Compound	Space group	System	Theory	Remark	Result	lab value
chalcopyrite silver aluminium telluride	-	-	r2SCAN+rVV10	-	bulk elastic modulus 50 GPa	-
orthorhombic MgFeRu	Imma, no. 74	-	DFT-r2SCAN	-	bulk elastic modulus 130 GPa	-
monoclinic Pt$_{3}$Se$_{2}$	C2/m, no. 12	-	r2SCAN+rVV10	-	volume per atom 18.4 Å3/atom	-
NiTe3O8	Ia-3	(110) surface, no spin	r2SCAN+rVV10	perhaps lowered by a distortion	E$_{surf}$ 1.14 J m⁻²	-
triclinic PrZrCl$_{7}$	P$\bar{1}$, no. 2	-	r2SCAN+rVV10	-	formation energy per atom -2.40 eV atom⁻¹	-
tetragonal SrCuN	P4$_{2}$/mmc, no. 131	(001)-oriented surface	DFT-r2SCAN	-	E$_{surf}$ 1.15 J m⁻²	-
hexagonal PbIr$_{4}$Te$_{3}$	P6$_{3}$/mmc, no. 194	-	DFT-r2SCAN	-	formation energy per atom 0.09 eV atom⁻¹	-
SnSF2	I-4	-	r2SCAN+rVV10	-	magnetization M 0.00 μ_B/atom	-
trigonal NiCoTe$_{3}$	P312, no. 149	-	r2SCAN+rVV10	-	formation energy per atom -0.19 eV atom⁻¹	-
hexagonal ScHgIn	P6$_{3}$/mmc, no. 194	-	DFT-r2SCAN	the magnetic order is undecided	max. atomic moment 0.30 μ_B; magnetization 0.00 T; absolute spin polarisation at the Fermi level 0.00 %; magnetic energy difference ΔE = E$_{other}$ − E$_{FM}$ (lowest-energy other order) -1.5 meV per magnetic atom	-
PtWCl6	R-3	-	r2SCAN+rVV10	-	formation energy per atom -0.87 eV atom⁻¹	-
Mn2WO5	P21/c	-	r2SCAN+U	-	density 5.94 g/cm^3; formation energy with respect to competing phases 17 meV per atom	-
cubic Zr$_{12}$MnAu$_{3}$	Fm$\bar{3}$, no. 202	-	DFT-PBEsol	-	density 9.03 g/cm^3; formation energy with respect to competing phases 45 meV per atom; DOS at E$_{F}$ 1.22 per eV per atom	-
orthorhombic Be$_{3}$NiO$_{5}$	Cmc2$_{1}$, no. 36	-	DFT-r2SCAN	-	volume per atom 7.5 Å3/atom	-
AcSbS3	P212121	-	r2SCAN+rVV10	-	volume per atom 26.5 Å3/atom	-
monoclinic La$_{2}$Ge$_{2}$VN$_{5}$	C2, no. 5	-	DFT-r2SCAN	-	density 5.50 g/cm^3; formation energy with respect to competing phases 150 meV per atom; cohesive energy 5.36 eV atom⁻¹	-
trigonal Ca$_{4}$SnBi$_{4}$	P3m1, no. 156	-	DFT-r2SCAN	-	density 6.00 g/cm^3; formation energy with respect to competing phases 32 meV per atom; cohesive energy 3.11 eV atom⁻¹; DOS at E$_{F}$ 0.11 per eV per atom	-
tetragonal Sr$_{2}$NiN$_{2}$	I4/mmm, no. 139	-	DFT-r2SCAN	-	volume per atom 18.1 Å3/atom	-
tetragonal NaMn$_{2}$P$_{2}$	I4/mmm, no. 139	-	DFT-r2SCAN	-	shear modulus G 33 GPa; Young's modulus of elasticity 75 GPa	-
LuAl3O6	Pbca	-	DFT-r2SCAN	-	magnetization M 0.00 μ_B/atom	-
monoclinic PdIn$_{2}$GeTe$_{5}$	P2$_{1}$, no. 4	-	r2SCAN+rVV10	-	formation energy per atom -0.29 eV atom⁻¹	-
tetragonal Mg$_{3}$Te$_{2}$S	P4$_{2}$/mmc, no. 131	-	r2SCAN+rVV10	-	density 2.75 g/cm^3; formation energy with respect to competing phases 185 meV per atom; cohesive energy 3.31 eV atom⁻¹	-
BaMnTaO5	C2/m	-	r2SCAN+U	the magnetic order is undecided	magnetization M 0.25 μ_B/atom	-
triclinic Tl$_{4}$Ag$_{2}$Hg$_{5}$Te$_{8}$	P$\bar{1}$, no. 2	-	r2SCAN+rVV10	-	shear modulus G 11 GPa; Young's modulus of elasticity 30 GPa	-
monoclinic CaLa$_{2}$IrO$_{6}$	P2$_{1}$/c, no. 14	-	r2SCAN+rVV10	-	volume per atom 13.6 Å3/atom	-
orthorhombic W$_{3}$O$_{5}$	Pnnm, no. 58	-	DFT-HSE06	-	magnetization M 0.00 μ_B/atom	-
monoclinic MnAl$_{2}$VS$_{5}$	P2/m, no. 10	-	DFT-r2SCAN	-	spin-spiral energy gain over the lowest collinear state 0.0 meV per magnetic atom; spin rotation per unit length along the spiral propagation direction 0 ° per nm; spin-spiral turn angle between the closest neighbors that turn, measured from collinear alignment 0.00 deg	-
BeCN2	Pnma	-	AFQMC on cohesion (against r2SCAN)	-	AFQMC correction to E$_{coh}$ -0.10 eV atom⁻¹	-
rhombohedral arsenic(III) telluride	R$\bar{3}$c, no. 167	-	r2SCAN+D4	-	formation energy per atom 0.15 eV atom⁻¹	As2Te3 (C2/m): formation enthalpy -9 kcal/mol (298 K)
YNi2Sn	Fm-3m	-	DFT-r2SCAN	-	formation energy per atom -0.44 eV atom⁻¹	-
cubic CuIn$_{3}$O$_{6}$	Ia$\bar{3}$, no. 206	-	DFT-r2SCAN	-	volume per atom 12.3 Å3/atom	-
rhombohedral Mg$_{3}$Be$_{4}$CO$_{2}$N$_{2}$	R$\bar{3}$m, no. 166	-	DFT-HSE06	-	theoretical band-gap energy 3.60 eV	-